DFT results

compound & space group & system & functional & remark & substitutional energy [eV] \\
\hline
Sc$_{7}$CBr$_{12}$ & #146 & sulfur-on-bromine substitution (SBr) (site 3 of 4), 1 out of 24 & r2SCAN & - & 0.20 \\
ordered In$_{0.5}$Al$_{0.5}$P & #6 & lead-on-indium substitution (PbIn) (site 3 of 3), 1 out of 6 & PBEsol & - & 1.49 \\
Cr$_{5}$Pt$_{3}$ & #65 & iron-on-platinum substitution (FePt) (next to 8 Cr and 4 Pt), 1 out of 12 & PET-OMat-S (machine-learned potential) & - & 0.57 \\
ordered Ga$_{0.5}$Al$_{0.5}$As$_{0.75}$Sb$_{0.25}$ & #35 & silicon-on-arsenic substitution (SiAs) (site 1 of 2), 1 out of 12 & HSE06 & doubtful: it includes the strain energy of another functional's geometry & 2.10 \\